{"formula": "Fe2As", "sg": "No. 129", "xc": "DFT-r2SCAN", "energy of formation [eV/atom]": -0.03}